Calculations on ZrSi2-type LuGe2 with r2SCAN yield a volume of 20.0 Å³ per atom.